Crystal  Symmetry  Case  Functional  Remark  Result
α-cristobalite SiO2(101) with 4.9 F per nm²  -  etch step (*O)2SiF2 + Cl(g) → (*O)SiClF2 + *O• (Cl• breaking the Si-O back bond, from the Si side; once the site has reacted with 1 HF), 1.63 nm² cell  RPBE//r2SCAN+rVV10  r2SCAN+rVV10 missed its lab check on barriers; semilocal DFT tends to lower or remove radicals' barriers  activation barrier (from the adsorbed state) 1.11 eV; reverse barrier 0.40 eV; overall barrier (largest rise from any state to a later one) 1.24 eV
monoclinic HfO2  P21/c  Rh on Hf's site, charge +2, spin 3/2, about C1 symmetry, nucleus: O with 3 Hf at 2.05 to 2.12 Å, 5.18 Å from the atom with the most spin  r2SCAN on HSE06 geometries  a lower, rearranged state exists; in a test radical the isotropic part was over 25% off the all-electron value  isotropic ¹⁷O hyperfine coupling a -5.40 MHz; axial ¹⁷O hyperfine coupling b (A∥ = a + 2b) -5.55 MHz